Computed values

Within a learned potential, Reuss's bound at 300 K, on a structure that the potential relaxed and DFT didn't, CdMnOF2 (space group Cc) is found to have a MLFF Reuss bound on the bulk modulus at T = 300 K of 79.7 GPa.
Within HSEsol, rhombohedral CaI<sub>3</sub>Tl (space group R3c) is found to have an E<sub>form</sub> of -1.32 eV/atom.